Simulation summary

1. InGaZnO₄ in the amorphous state, O atom (bonded to 1 In, 1 Ga and 2 Zn; 3.36 Å from the defect) at an O vacancy (charge 0; the missing O was bonded to 2 Ga and 1 Zn; nearest metals Ga at 2.3 Å, Zn at 2.7 Å, Ga at 3.1 Å, Ga at 3.2 Å and Zn at 3.5 Å): DFT-r2SCAN (remark: not checked against measurements; a learned potential made the glass; includes a lasting rearrangement of the glass; with the core hole its sign may differ) initial-state O 1s core-level shift (CLS) from the mean O binding energy in the defect-free film 0.22 eV, change in the atom's initial-state O 1s binding energy on introducing the defect 0.18 eV